## 6H-SiC (P6₃mc)
PET-MAD-S 1.6 (machine-learned potential) results
energy difference ΔE with respect to the Cm phase: -671.3 meV/atom

## MgZnO₂ (P3m1)
LDA results
energy difference ΔE with respect to the Cm phase: -1.78 meV/atom

## ZnS (P63/mmc)
LDA results
remark: doubtful: it includes the strain energy of another functional's geometry
energy difference ΔE with respect to the Cm phase: 298.2 meV/atom

## Cd₄SeTe₃ (Pmm2)
SevenNet-0 (machine-learned potential) results
energy difference ΔE with respect to the Cm phase: -2.24 meV/atom

## SiSn (F-43m)
SevenNet-0 (machine-learned potential) results
energy difference ΔE with respect to the Cm phase: 21.75 meV/atom